Simulation summary

compound, symmetry, theory, remark, enthalpy of mixing ΔH_mix from the F-43m end members CsLiSeO4 and KLiSeO4 [meV per atom]
orthorhombic Cs2KLi3Se3O12, Imm2, PBEsol+D3(BJ), doubtful: it includes the strain energy of another functional's geometry, -0.602